Simulation summary

MACE-MPA-0+D3(BJ) (machine-learned potential) gives Li2PdO2 in Immm an energy of formation of -1.51 eV per atom. GGA-PBEsol predicts that Cu3Al in No. 59 (remark: doubtful: it includes the strain energy of another functional's geometry) has an energy of formation of -0.19 eV per atom. Experiment gives Cu3Al (phase not stated) a formation enthalpy of -16.8 kcal/mol (298 K). WC predicts that Sr2ZrRuO6 in No. 87 (remark: doubtful: it includes the strain energy of another functional's geometry) has an energy of formation of -2.78 eV per atom. GGA-PBEsol predicts that AlCu in No. 166 has an energy of formation of -0.12 eV per atom. When AlCu (η2, C2/m) is measured, the formation enthalpy is -39.9 kJ/mol. PET-OMAD-S (machine-learned potential) gives VW2 in No. 69 an energy of formation of -0.05 eV per atom. GGA-PBEsol predicts that InY2AlN4 in No. 156 has an energy of formation of -1.06 eV per atom. r2SCAN meta-GGA predicts that a two-dimensional structure of Sb2Te2S (remark: doubtful: it includes the strain energy of another functional's geometry) has an energy of formation of -0.10 eV per atom. GGA-PBEsol gives TaV2MoO6 in No. 146 (remark: doubtful) an energy of formation of -2.20 eV per atom. GGA-PBE predicts that HfZr2N3 in I4/mmm (remark: doubtful: it includes the strain energy of another functional's geometry) has an energy of formation of -1.79 eV per atom. LAK predicts that TiSiCO6 in No. 3 (remark: doubtful: it includes the strain energy of another functional's geometry) has an energy of formation of -2.38 eV per atom. GGA-PBE predicts that RuPd4AlI2 in No. 139 (remark: doubtful: it includes the strain energy of another functional's geometry) has an energy of formation of -0.30 eV per atom. r2SCAN meta-GGA gives YLaSiGeO7 in P1 an energy of formation of -3.14 eV per atom.